First-principles data

Task: estimate the r²SCAN result for V2CoRuGeAs (P21/m).
Answer: density 8.26 g/cm³, energy above competing phases 97 meV/atom, cohesive energy 4.88 eV/atom and states at Fermi level 0.54 per eV per atom